DFT results

MACE-MPA-0 (machine-learned potential) run on PtNiSi2 (space group Pmc21), (010) surface, 17.3 Å film finished: surface energy γ = 1.78 J/m²
AM05 run on NbSiC2 (space group R3m), neutral Si vacancy, 28-atom cell finished: density of states N(E) averaged over approximately E_F ± 0.4 eV = 0.295 states/eV per atom
DFT-LDA run on corundum-type In2O3 (space group R-3c) finished: calculated VBM–CBM gap = 1.03 eV; vs experiment: band gap = 3.0 eV (corundum type, approximate)
PBE+D3(BJ) run on BiSb3Se2Te4 (space group R3m) finished: formation energy = -0.20 eV per atom
optB88-vdW run on CdB4Sn (space group Pmmm), Li-for-Cd substitution, 1 in 4 (remark: doubtful: it includes the strain energy of another functional's geometry) finished: energy of substitution = -1.76 eV
r2SCAN meta-GGA run on AgInTe2 (space group I-42d), (110) surface, 9.1 Å film finished: EA = 4.00 eV
r2SCAN meta-GGA run on zinc chromite (space group I4_1/amd), neutral O vacancy, 28-atom cell, from the pure elements finished: E_form = 5.27 eV
rSCAN run on RbKAl2F8 (space group Cmmm) finished: calculated VBM–CBM gap = 8.03 eV
DFT (PBE) run on Ta3Nb (space group Fm-3m), neutral Ta antisite on the Nb site, 32-atom cell finished: density of states N(E) averaged over approximately E_F ± 0.4 eV = 1.282 states/eV per atom
DFT-LDA run on HgSnN2 (space group P3m1), (11-20) surface, 3.5 Å film (remark: doubtful) finished: density of states N(E) averaged over approximately E_F ± 0.2 eV = 0.216 states/eV per atom
DFT (PBE) run on wurtzite gallium nitride, neutral N vacancy, 36-atom cell (remark: doubtful) finished: total spin magnetic moment of the cell = 0.479 μ_B, max. atomic spin moment m_s = 0.040 μ_B
r2SCAN meta-GGA run on L12 Pd3Pb (remark: doubtful) finished: density of states N(E) averaged over approximately E_F ± 0.4 eV = 0.228 states/eV per atom